Calculations on the reaction Ru(C2H5)Cp(CO)2* → Ru(CH3CH)Cp(CO)2* + H* on Ru(0001) precovered with 5.0 O per nm² (A = 1.59 nm²) with harmonic transition-state theory on r2SCAN+rVV10//rev-vdW-DF2 (remark: the same calculation in rev-vdW-DF2 missed its lab check on clean surfaces' barriers; may be too fast, as any rise to the separated fragments isn't counted) yield a log10 k_f(200 °C) in s⁻¹ of 9.4, a log10 k_f(300 °C) in s⁻¹ of 9.9, a log10 k_f(400 °C) in s⁻¹ of 10.3 and a log10(reaction probability per collision from the gas) at 300 °C, site blocking by the layer ignored of 0.0.

With harmonic transition-state theory on RPBE//rev-vdW-DF2, we obtain for the step in which adsorbed MoO2I2 and adsorbed H react to give adsorbed MoO2I and adsorbed HI on Mo(110) (remark: no saddle, and the path may rise further) a log10(k_f/s⁻¹) at 200 °C, per site at unit coverages of -9.7, a log10(k_f/s⁻¹) at 300 °C, per site at unit coverages of -5.6 and a log10(k_f/s⁻¹) at 400 °C, per site at unit coverages of -2.7.